[optB88-vdW//r2SCAN+rVV10] a-Si₃N₄ surface bearing 4.3 NH₂ groups and 4.3 NH groups per nm², reaction [C2H3O2]* + Ru(acac)3 → acac* + [C2H3O2]Ru(acac)2 (Ru(acac)3 = tris(acetylacetonato)ruthenium) at a full inhibitor layer of acetic acid (bound by AcOH + NH2* → C2H3O2* + NH3; 4.3 per nm²), 1.16 nm² cell (remark: not checked against measurements; from a constrained structure, not a true saddle; its edge-sharing tetrahedra may be unusually reactive; one patch of a glass that a learned potential made; the slab has a lower form): saddle-point energy relative to the isolated reactants = 2.86 eV
[ωB97M-V//r2SCAN+rVV10] a-SiO₂ with an OH site density of 4.1 sites/nm², reaction O-H* + Hf(NMe2)4 → O-Hf(NMe2)3* + HNMe2 (Hf(NMe2)4 = tetrakis(dimethylamido)hafnium) at a full inhibitor layer of 1,3-diisopropylimidazol-2-ylidene (bound by IiPr + H* → C9H17N2*; 0.7 per nm²), 1.45 nm² cell (remark: not checked against measurements; from a constrained structure, not a true saddle; one patch of a glass that a learned potential made; the slab has a lower form): saddle-point energy relative to the isolated reactants = -1.08 eV, Ea from the adsorbed state = 0.47 eV
[optB88-vdW//r2SCAN+rVV10] clean (0001) surface of ruthenium, reaction HfCl4 → HfCl3* + Cl* at a full inhibitor layer of benzotriazole (bound by benzotriazole → C6H5N3*; 1.9 per nm²), 1.57 nm² cell (remark: not checked against measurements): saddle-point energy relative to the isolated reactants = -2.12 eV, Ea from the adsorbed state = 0.18 eV, shift of the transition-state energy by the inhibitor, inhibited less uninhibited surface, each at its best site = 0.13 eV, ΔE_rxn (separated reactants → adsorbed products) = -2.17 eV